DFT results

Within r2SCAN, LaInBi2 (P21/m) is found to have a crystal density of 8.76 g cm⁻³, a decomposition energy (negative if stable) of 6 meV/atom, an atomisation energy per atom of 3.42 eV per atom and a density of states at the Fermi level of 0.28 per eV per atom. ordered Mg₀.₇₅Cd₀.₂₅Po (P4̄3m) was studied in r²SCAN+rVV10, where its rigidity modulus equals 11 GPa and its Young's modulus of elasticity equals 30 GPa.